Simulation summary

Sc6InYN8 (space group R3m, No. 160) / rev-vdW-DF2 / computed E_gap: 0.22 eV
AlB2N3 (space group Imm2, No. 44), at 10 GPa / DD-r2SCANH / computed E_gap: 5.20 eV
MgZnC2N4 (space group R-3m), 1 + 1 superlattice / HSE06 / computed E_gap: 4.17 eV
Al2BP3 (space group I-4m2, No. 119) / r2SCANh / computed E_gap: 1.71 eV
LaCuSeTe (space group R-3m, No. 166) / PBEsol / computed E_gap: 0.47 eV
TiNb4AlC2 (space group P-6m2, No. 187) / WC / computed E_gap: 0.00 eV
Y3HfAl8 (space group P3m1, No. 156), on the lattice of Sc3HfAl8 / HSE06 / computed E_gap: 0.00 eV
BiNO2F6 (space group Cmmm), at 1.5 GPa / r2SCAN+D3(BJ) / computed E_gap: 3.60 eV
B7NP6 (space group I-4m2, No. 119), -2.4% uniaxial strain along [001] / GFN1-xTB (tight binding) / computed E_gap: 2.03 eV
TaMoVCrC2 (space group P4mm), +2% uniaxial strain along [110], other dimensions held / HSE06 / computed E_gap: 0.00 eV
Ti4NiPd (space group Cmmm, No. 65) / HSE06 / computed E_gap: 0.00 eV
BeZn2STe2 (space group Imm2, No. 44) / PBEsol / computed E_gap: 1.21 eV
Hf2TaSe4Te2 (space group P3m1, No. 156) / HSE06+D3(BJ) / computed E_gap: 0.00 eV
WAlO4 (space group C2/m, No. 12), +3% shear strain between [100] and [010] / SCAN0 / computed E_gap: 3.32 eV
SnGe8C3 (space group Pmm2, No. 25) / HSEsol / computed E_gap: 0.00 eV
BeZnTe2 (space group R3m, No. 160) / HSE06 / computed E_gap: 2.56 eV